First-principles data

At the rev-vdW-DF2 level, PbSiN2 (P-6m2, No. 187) shows an E_f of 1.00 eV/atom.
According to GGA-PBEsol, LaSb2 (Cmcm) has a density of states within about 0.2 eV of the Fermi energy of 0.521 states/eV per atom.
According to r²SCAN, HfNbTi2O8 (Pmmm, No. 47) (biaxial ε∥ = +1%, (001) plane) has a lattice parameter a of 3.081 Å, a lattice constant b of 6.718 Å, a unit cell dimension c of 6.649 Å, a D_calc of 5.975 g/cm^3, a nearest-neighbor distance averaged over all atoms of 2.001 Å and a shortest O nearest-neighbour distance of 1.965 Å.
At the GGA-PBEsol level, BaSrZr2O6 (P4/mmm) (at 1.5 GPa) shows a computed lowest direct band-gap energy E_dir of 3.310 eV.
At the GGA-PBEsol level, CdZnS2 (P3m1, No. 156) shows a compression modulus of 67 GPa.
According to GGA-PBEsol, Re4SeTe7 (P3m1, No. 156) has a density of states within about 0.4 eV of the Fermi energy of 0.821 states/eV per atom, a spin polarization near the Fermi level of 0.89 % and a largest atomic spin magnetic moment of 0.057 Bohr magnetons.
According to GGA-PBEsol, Ag2PbSnS4 (C2/m, No. 12) (+1.6% strain applied along the [100] axis) has a largest Ag–ligand distance in the first coordination shell of 2.721 Å and a mean strain normal to the load axis of -0.553 %.
At the r²SCAN level, TiW2NbSi4 (Pmm2, No. 25) shows a density of states within about 0.2 eV of the Fermi energy of 0.451 states/eV per atom.